Calculated properties

Task: estimate the r²SCAN+rVV10 result for the RuO2(110)/TiO2(110) [P4_2/mnm] interface.
Answer: closest atomic contact across the interface 1.96 Å and dipole potential step across the interface -0.788 eV

Q: What does r²SCAN+rVV10 with HSE06 band edges give for LiRhO2(10-14) with a NaBr(100) overlayer?
A: The VBM of the film relative to the substrate is -1.79 eV and the CBM of the film relative to the substrate is 0.170 eV.

Q: What does r²SCAN give for a TiN contact to BeTe(001)?
A: The interface energy per unit area is 1.40 J m-2.

Task: estimate the r²SCAN+rVV10 result for the PbSe(100)/TiS2(0001) interface.
Answer: ideal work of separation (W_sep) 0.497 J m-2, closest atomic contact across the interface 3.26 Å and dipole potential step across the interface -1.42 eV